Compound & Space group & Case & Theory & Remark & ²⁷Al isotropic hyperfine coupling constant [MHz] & Axial hyperfine coupling constant b of ²⁷Al with A∥ = a + 2b [MHz] \\
\hline
α-Al2O3 & R-3c & Zr on Al's site, charge -1, spin 1, about C3 symmetry, nucleus: Al with 6 O at 1.82 to 2.01 Å, 3.45 Å from the atom with the most spin, mean of 3 alike & r2SCAN on HSE06 geometries & the isotropic part lacks core polarization & 9.19 & 0.64 \\